formula; symmetry; method; EB of the lowest-lying direct exciton [eV]; lowest dipole-allowed exciton energy [eV]; n at 589 nm including e–h interaction
BaSrICl3; R3m; HSE06+BSE; 0.759; 5.101; 1.922